Simulation summary

According to rev-vdW-DF2, tetragonal NiTa₂O₆ (space group P4₂/mnm, tetragonal) has a formation energy per atom of -2.5 eV per atom.